Simulation summary

Formula	Functional	Result
cubic ZnTe(111)A on a hexagonal MoS2(0001) substrate, fit 2	r²SCAN+rVV10	work of separation W_sep 0.320 J m-2; minimum interfacial distance 3.14 Å; interfacial dipole energy 0.000942 eV
trigonal CaMg2Bi2(0001) on a tetragonal BaWO4(001) substrate	r²SCAN+rVV10	work of separation W_sep 0.823 J m-2; minimum interfacial distance 1.99 Å; interfacial dipole energy 0.726 eV
Au(001) deposited on VN(001)	r²SCAN+rVV10	work of separation W_sep 1.54 J m-2; interfacial work of adhesion (bounded above by 2γ of the metal) 1.54 J m-2; wetting angle θ 84.1 deg; equilibrium interface separation d_eq 2.47 Å
Fm-3m Li3Sb(110) on P-4m2 Si3Ge(112) [diamond structure (110)]	r²SCAN+rVV10	work of separation W_sep 1.57 J m-2; minimum interfacial distance 2.54 Å; interfacial dipole energy -1.04 eV